Ag5Ca4Sr (P4/mmm, tetragonal) (-1% (001) biaxial strain) was studied in PBEsol, where its density of states within about 0.2 eV of the Fermi energy equals 0.697 states/eV per atom, its ΔE vs. the undeformed cell equals 1.274 meV atom⁻¹ and its half-trace of the in-plane stress tensor (compression negative) equals -0.770 GPa.
AlIn2S4 (I-4, tetragonal) was studied in PBEsol, where its density of states within about 0.2 eV of the Fermi energy equals 0.335 states/eV per atom.
Within PBEsol, Cl3Cr (Pm-3m, cubic) (remark: not the ground state) is found to have a density of states within about 0.2 eV of the Fermi energy of 1.216 states/eV per atom, a mean Fermi speed of 1.581 10⁵ m/s, a near-E_F spin polarization of 99.90 % and a largest on-site spin moment of 2.623 μ_B. Measurements on Cl3Cr (vacancy-ordered CdCl2 type) find an ordered moment of 3 μB (for Cr).
Within AM05, antiperovskite CGaNi3 is found to have a density of states within about 0.2 eV of the Fermi energy of 0.440 states/eV per atom.